First-principles data

According to r2SCAN, AgAuBr5 (space group C2/m) has a formation energy per atom of -0.37 eV per atom.